LaAgGe2S6 in C2/c
functional: r2SCAN
remark: elastically unstable
second-order elastic constant C$_{44}$: -8.5 GPa
second-order elastic constant C$_{55}$: 14.3 GPa
second-order elastic constant C$_{66}$: 16.2 GPa
second-order elastic constant C$_{15}$: 3.3 GPa
second-order elastic constant C$_{25}$: -6.6 GPa
second-order elastic constant C$_{35}$: 6.5 GPa

ZrGa$_{2}$Al$_{3}$ in C2/c, No. 15
functional: r2SCAN
remark: elastically unstable
second-order elastic constant C$_{46}$: 8.1 GPa

Li$_{4}$HP$_{5}$O$_{15}$ in P-1, No. 2
functional: r2SCAN
second-order elastic constant C$_{11}$: 69.5 GPa
second-order elastic constant C$_{12}$: 30.5 GPa
second-order elastic constant C$_{13}$: 23.8 GPa
second-order elastic constant C$_{22}$: 106 GPa
second-order elastic constant C$_{23}$: 30.0 GPa
second-order elastic constant C$_{33}$: 202 GPa

YTi2Pd9 in P4/mmm
functional: r2SCAN
second-order elastic constant C$_{11}$: 256 GPa
second-order elastic constant C$_{12}$: 131 GPa
second-order elastic constant C$_{13}$: 132 GPa
second-order elastic constant C$_{33}$: 253 GPa
second-order elastic constant C$_{44}$: 96.8 GPa
second-order elastic constant C$_{66}$: 101 GPa

BaAg(SeO$_{3}$)$_{2}$ in C2/c, No. 15
functional: r2SCAN
second-order elastic constant C$_{44}$: 29.7 GPa
second-order elastic constant C$_{55}$: 11.4 GPa
second-order elastic constant C$_{66}$: 9.0 GPa
second-order elastic constant C$_{15}$: 1.8 GPa
second-order elastic constant C$_{25}$: 7.7 GPa
second-order elastic constant C$_{35}$: 7.2 GPa

Ba$_{4}$Zn$_{3}$Si in Pmm2, No. 25
functional: r2SCAN
second-order elastic constant C$_{44}$: 11.2 GPa
second-order elastic constant C$_{55}$: 6.4 GPa
second-order elastic constant C$_{66}$: 10.9 GPa

C$_{9}$H$_{14}$ClNO$_{4}$ in P-1, No. 2
functional: r2SCAN+rVV10
second-order elastic constant C$_{24}$: -3.0 GPa
second-order elastic constant C$_{25}$: 1.0 GPa
second-order elastic constant C$_{26}$: 2.3 GPa
second-order elastic constant C$_{34}$: 2.8 GPa
second-order elastic constant C$_{35}$: 3.1 GPa
second-order elastic constant C$_{36}$: 0.2 GPa

BiCrAsO$_{6}$ in C2, No. 5
functional: r2SCAN+U
second-order elastic constant C$_{11}$: 321 GPa
second-order elastic constant C$_{12}$: 126 GPa
second-order elastic constant C$_{13}$: 97.5 GPa
second-order elastic constant C$_{22}$: 308 GPa
second-order elastic constant C$_{23}$: 92.7 GPa
second-order elastic constant C$_{33}$: 199 GPa

Sc$_{5}$Bi$_{4}$Te in I4/m, No. 87
functional: r2SCAN+rVV10
second-order elastic constant C$_{16}$: 17.9 GPa

Hf$_{3}$Mn$_{2}$Ru in Cmmm, No. 65
functional: r2SCAN
second-order elastic constant C$_{11}$: 259 GPa
second-order elastic constant C$_{12}$: 76.3 GPa
second-order elastic constant C$_{13}$: 88.8 GPa
second-order elastic constant C$_{22}$: 288 GPa
second-order elastic constant C$_{23}$: 70.8 GPa
second-order elastic constant C$_{33}$: 306 GPa

Ag$_{5}$In$_{2}$F$_{12}$ in C2/m, No. 12
functional: r2SCAN
second-order elastic constant C$_{11}$: 31.6 GPa
second-order elastic constant C$_{12}$: 36.0 GPa
second-order elastic constant C$_{13}$: 41.3 GPa
second-order elastic constant C$_{22}$: 129 GPa
second-order elastic constant C$_{23}$: 55.2 GPa
second-order elastic constant C$_{33}$: 73.9 GPa

Rh$_{4}$Zn$_{2}$AlSn in P4/mmm, No. 123
functional: r2SCAN
second-order elastic constant C$_{11}$: 332 GPa
second-order elastic constant C$_{12}$: 118 GPa
second-order elastic constant C$_{13}$: 147 GPa
second-order elastic constant C$_{33}$: 311 GPa
second-order elastic constant C$_{44}$: 107 GPa
second-order elastic constant C$_{66}$: 81.4 GPa

Ti3CrCo2 in Cmmm
functional: r2SCAN
second-order elastic constant C$_{11}$: 231 GPa
second-order elastic constant C$_{12}$: 82.9 GPa
second-order elastic constant C$_{13}$: 86.4 GPa
second-order elastic constant C$_{22}$: 218 GPa
second-order elastic constant C$_{23}$: 75.5 GPa
second-order elastic constant C$_{33}$: 262 GPa

CrNb$_{4}$S$_{8}$ in P6$_{3}$/mmc, No. 194
functional: r2SCAN
second-order elastic constant C$_{11}$: 212 GPa
second-order elastic constant C$_{12}$: 56.9 GPa
second-order elastic constant C$_{13}$: 29.6 GPa
second-order elastic constant C$_{33}$: 127 GPa
second-order elastic constant C$_{44}$: 57.3 GPa

Ag$_{2}$CuZnF$_{6}$ in P2$_{1}$/c, No. 14
functional: r2SCAN
second-order elastic constant C$_{11}$: 109 GPa
second-order elastic constant C$_{12}$: 64.1 GPa
second-order elastic constant C$_{13}$: 71.7 GPa
second-order elastic constant C$_{22}$: 104 GPa
second-order elastic constant C$_{23}$: 65.3 GPa
second-order elastic constant C$_{33}$: 105 GPa

Ca$_{3}$Ag$_{2}$In in Cmmm, No. 65
functional: r2SCAN
second-order elastic constant C$_{44}$: 22.7 GPa
second-order elastic constant C$_{55}$: 25.9 GPa
second-order elastic constant C$_{66}$: 11.0 GPa

ScGa$_{2}$ in Cmmm, No. 65
functional: r2SCAN
second-order elastic constant C$_{11}$: 162 GPa
second-order elastic constant C$_{12}$: 42.8 GPa
second-order elastic constant C$_{13}$: 46.1 GPa
second-order elastic constant C$_{22}$: 144 GPa
second-order elastic constant C$_{23}$: 52.1 GPa
second-order elastic constant C$_{33}$: 149 GPa

Ca$_{3}$Zn$_{2}$Ga$_{3}$ in Cmcm, No. 63
functional: r2SCAN
second-order elastic constant C$_{11}$: 101 GPa
second-order elastic constant C$_{12}$: 33.5 GPa
second-order elastic constant C$_{13}$: 27.4 GPa
second-order elastic constant C$_{22}$: 82.9 GPa
second-order elastic constant C$_{23}$: 31.9 GPa
second-order elastic constant C$_{33}$: 88.3 GPa

LaHBr2 in P63/mmc
functional: r2SCAN+rVV10
second-order elastic constant C$_{11}$: 84.4 GPa
second-order elastic constant C$_{12}$: 20.8 GPa
second-order elastic constant C$_{13}$: 8.3 GPa
second-order elastic constant C$_{33}$: 26.4 GPa
second-order elastic constant C$_{44}$: 7.3 GPa

Mg2Rh4Ga3 in C2/m
functional: r2SCAN
second-order elastic constant C$_{46}$: 5.3 GPa

K2Ge(IO3)6 in R-3
functional: r2SCAN
second-order elastic constant C$_{15}$: 5.3 GPa

Ca3Rh3Zn in Cmcm
functional: r2SCAN
second-order elastic constant C$_{44}$: 34.3 GPa
second-order elastic constant C$_{55}$: 34.8 GPa
second-order elastic constant C$_{66}$: 33.0 GPa

K$_{2}$SnO$_{2}$ in P2$_{1}$2$_{1}$2$_{1}$, No. 19
functional: r2SCAN
second-order elastic constant C$_{11}$: 52.6 GPa
second-order elastic constant C$_{12}$: 16.1 GPa
second-order elastic constant C$_{13}$: 7.7 GPa
second-order elastic constant C$_{22}$: 55.6 GPa
second-order elastic constant C$_{23}$: 13.0 GPa
second-order elastic constant C$_{33}$: 45.1 GPa

Ba$_{3}$Pt$_{7}$Ag$_{2}$ in R-3m, No. 166
functional: r2SCAN
second-order elastic constant C$_{11}$: 178 GPa
second-order elastic constant C$_{12}$: 93.6 GPa
second-order elastic constant C$_{13}$: 82.2 GPa
second-order elastic constant C$_{33}$: 192 GPa
second-order elastic constant C$_{44}$: 36.9 GPa
second-order elastic constant C$_{14}$: 4.2 GPa